First-principles data

We ran DFT (r2SCAN) on the (100) surface of CaZr3N4 [Pm-3m] and found that its surface energy γ is 1.25 J m⁻².
We ran r2SCAN+rVV10 on the (001) surface plane of Tl₂HfO₃ [Pnma] and found that its surface energy γ is 0.39 J m⁻².
We ran DFT (r2SCAN) on the (0001) surface of La2Y3Si3C [P63/mcm] (remark: perhaps lowered by a distortion) and found that its surface energy γ is 0.77 J m⁻².
When the (100) surface plane of Mg₁₃NbV₆F₄₀ [Pmmm] is calculated with r2SCAN+U, the surface energy γ is 0.79 J m⁻².
When the (112̄0) surface plane of Lu₃As₅O₁₂ [R3] (differently terminated) is calculated with DFT (r2SCAN) (remark: may be polar), the surface energy γ is 0.84 J m⁻².
When the (112) surface plane of LaPd₂Sb₂ [P4/nmm] is calculated with DFT (r2SCAN), the surface energy γ is 0.74 J m⁻².
We ran DFT (r2SCAN) on the (11-22) surface of LaPtP [P-6m2] and found that its surface energy γ is 1.08 J m⁻².
We ran r2SCAN+U+rVV10 on the (103) surface of Gd2CuO4 [I4/mmm] (remark: may be polar) and found that its surface energy γ is 1.52 J m⁻².
When the (010) surface plane of Re₆C₂N [Cmcm] is calculated with DFT (r2SCAN), the surface energy γ is 3.72 J m⁻².
When the (0001) surface plane of SiB₆CP₆ [R3m] is calculated with r2SCAN+rVV10, the surface energy γ is 2.59 J m⁻².
When the (112̄0) surface plane of YGa₃Te₆ [P3̄1c] is calculated with r2SCAN+rVV10, the surface energy γ is 0.35 J m⁻².
When the (110) surface plane of WCrCo₂B₂ [Pmn2₁] is calculated with DFT (r2SCAN), the surface energy γ is 3.28 J m⁻².
When the (110) surface of monoclinic Cu2SiS3 [Cc] is calculated with r2SCAN+rVV10, the surface energy γ is 0.59 J m⁻².
We ran DFT (PBEsol) on the (100) surface plane of NaCu₄Cd₇ [P4/mbm] and found that its surface energy γ is 0.83 J m⁻².
When the (110) surface of KWO3 [Pn-3] is calculated with r2SCAN+rVV10 (remark: may be polar), the surface energy γ is 1.07 J m⁻².
We ran DFT (r2SCAN) on the (213̄0) surface plane of NiAs-type PtSb [P6₃/mmc] and found that its surface energy γ is 0.72 J m⁻².
We ran DFT (r2SCAN) on the (010) surface of YSc7V7O28(NO4) [Fmm2] and found that its surface energy γ is 0.54 J m⁻².
We ran DFT (r2SCAN) on the (111) surface plane of Pt₂Ga₃Ge [Pn3̄m] and found that its surface energy γ is 0.92 J m⁻².
We ran DFT (r2SCAN) on the (101) surface plane of FeCoB [P4/mbm] and found that its surface energy γ is 2.65 J m⁻².
We ran DFT (r2SCAN) on the (112̄) surface plane of Er₂Pt₉Ga₃ [C2/c] and found that its surface energy γ is 1.69 J m⁻².
When the (001) surface of Zr2ON2 [C2/m] is calculated with DFT (r2SCAN), the surface energy γ is 1.48 J m⁻².
We ran DFT (r2SCAN) on the (010) surface plane of ZnAl₃₁As₃₁Po [Cm] and found that its surface energy γ is 0.81 J m⁻².
When the (011̄2) surface plane of AuScS₂ [R3̄m] is calculated with DFT (r2SCAN), the surface energy γ is 0.44 J m⁻².
We ran r2SCAN+rVV10 on the (021) surface plane of TlAsO₄ (thallium(III) arsenate) [Cmcm] and found that its surface energy γ is 0.88 J m⁻².